DFT results

K3HfTa2O9 [P-3m1], Sb substituting for Ta, 1 in 6 by r2SCAN meta-GGA → density of states within about 0.4 eV of the Fermi level 0.400 states/eV per atom